At the hybrid DFT (HSE06) level, a Zr–Ta defect pair (ZrHf–TaHf) in monoclinic HfO2 (charge -1, spin 1, about C1 symmetry, nucleus: Zr with 7 O at 2.06 to 2.29 Å, part of the defect, 3.33 Å from the atom with the most spin) (remark: not checked against measurements) shows a ⁹¹Zr quadrupole coupling constant CQ of -15.9 MHz and an asymmetry parameter η of 0.55.
According to r2SCAN on HSE06 geometries, Nb on Zr's site next to Si on Zr's site in monoclinic ZrO2 [P21/c] (charge 0, spin 1/2, about C1 symmetry, nucleus: Zr with 7 O at 2.03 to 2.36 Å, 3.5 Å from the atom with the most spin) (remark: not checked against measurements) has a ⁹¹Zr quadrupole coupling constant CQ of -51.3 MHz.